r²SCAN run on Cu3O2Rb (space group P-3m1) finished: formation energy = -0.8 eV atom⁻¹
r²SCAN run on Co6Fe5Ge (space group Immm) finished: formation energy = -0.2 eV atom⁻¹
r²SCAN run on HgZr3 (space group Pm-3n) finished: formation energy = -0.2 eV atom⁻¹
r²SCANh run on Cd16HgMg7S24 (space group Pm) finished: formation energy = -1.1 eV atom⁻¹
HSE06 run on hafnium germanate (space group I4_1/amd) finished: formation energy = -2.7 eV atom⁻¹
r²SCAN run on As3Dy4S (space group I4/mmm) finished: formation energy = -2.0 eV atom⁻¹
HSE06 run on Ag3SbO4 (space group P4122) finished: formation energy = -0.6 eV atom⁻¹
r²SCAN run on Ag4Se5Te (space group P1) finished: formation energy = 0.0 eV atom⁻¹
r²SCAN+rVV10 run on AsBiIn2S6 (space group Cm) finished: formation energy = -0.5 eV atom⁻¹
r²SCAN0 run on Hf5O36Sr24Ti (space group P-3) finished: formation energy = -3.2 eV atom⁻¹
r²SCAN+rVV10 run on InNaSe2 (space group R-3m) finished: formation energy = -1.0 eV atom⁻¹
r²SCAN+rVV10 run on AsCa2NZn (space group P2_1/m) finished: formation energy = -1.1 eV atom⁻¹
r²SCAN+rVV10 run on Na2Sc3Te6 (space group C2/m), spin-paired calculation finished: formation energy = -1.3 eV atom⁻¹
r²SCAN+rVV10 run on BeMgP4Sn2 (space group I-4) finished: formation energy = -0.3 eV atom⁻¹
r²SCAN run on Ag8B7C32N32Pd (space group P1) finished: formation energy = 0.4 eV atom⁻¹
PBEsol run on Al5Ge (space group Cmmm) finished: formation energy = 0.0 eV atom⁻¹
r²SCAN run on Cd2Se3Zn (space group Cmc2_1) finished: formation energy = -0.8 eV atom⁻¹
r²SCAN run on Rh2Sn (space group Pnma) finished: formation energy = -0.4 eV atom⁻¹
r²SCAN+rVV10 run on Sm10Te19 (space group P42/n) finished: formation energy = -1.5 eV atom⁻¹
r²SCAN run on CrF48In8P7 (space group P1) finished: formation energy = -2.6 eV atom⁻¹
r²SCANh run on Au2BaSe4Si (space group I222) finished: formation energy = -0.9 eV atom⁻¹
HSE06 run on CdAsP (space group Pna21) finished: formation energy = -0.1 eV atom⁻¹
r²SCAN run on Cs8Mg4(TeO4)(SeO4)7·24H2O (space group P1) finished: formation energy = -1.3 eV atom⁻¹
r²SCAN+rVV10 run on Sc6In2O (space group Fm-3m) finished: formation energy = -1.1 eV atom⁻¹
r²SCAN+rVV10 run on I2K2ORb2 (space group I4/mmm) finished: formation energy = -1.5 eV atom⁻¹
HSEsol run on Ca7RhSc16Se32 (space group P-1) finished: formation energy = -2.0 eV atom⁻¹
HSE06+D3 run on LiGaGe-type LiBeSb (space group P63mc) finished: formation energy = -0.4 eV atom⁻¹
r²SCAN run on Hf2ZrNi4Si4 (space group Immm) finished: formation energy = -0.9 eV atom⁻¹
optB88-vdW run on tungsten sulfoselenide (space group P-3m1) finished: formation energy = -0.7 eV atom⁻¹
r²SCAN run on VCo4Be3 (space group Im-3m) finished: formation energy = -0.2 eV atom⁻¹
r²SCAN+rVV10 run on O7W2Y2 (space group Cm) finished: formation energy = -2.9 eV atom⁻¹
r²SCAN run on NNb2Ti (space group P4/nmm) finished: formation energy = -0.9 eV atom⁻¹